Calculations on MoIr3 (space group P63/mmc) with OFR2 (remark: doubtful) yield a N(E) within ~0.2 eV of E_F of 0.668 states/eV per atom. With DFT-PBEsol, we obtain for Y₂Zr₂Ag (space group No. 139) a lowest Γ-point phonon frequency excluding acoustic modes (imaginary reported as negative) of 76.78 cm-1. With DFT-r2SCAN, we obtain for wurtzite MgTe (space group No. 186) (uniaxially strained by -2% along [11-20]) (remark: without LO-TO splitting) an ω_max(Γ) of 268 cm-1. With DFT-r2SCAN, we obtain for MgTiPdIn (space group No. 216) a calculated VBM–CBM gap of 0.00 eV. With DFT (LDA), we obtain for CsCl-type PdIn (uniaxially strained by -1.6% along [110]) (remark: without LO-TO splitting) an ω_max(Γ) of 156 cm-1. Calculations on ReO3-type WO₃ (shear strain of +6.75% between the [001] and [110] directions) with TASK yield a calculated minimum vertical band gap of 2.226 eV. In the lab, unstrained WO3 (P21/c) shows a smallest direct gap of 3.5 eV (direct optical gap, photoelectrochemical). With HSEsol+SOC, we obtain for MoPt₂ (space group No. 71) a calculated VBM–CBM gap of 0.00 eV. Calculations on HfCuZn (space group No. 71) with DFT-r2SCAN yield a cell volume per atom of 15.6 Å³/atom.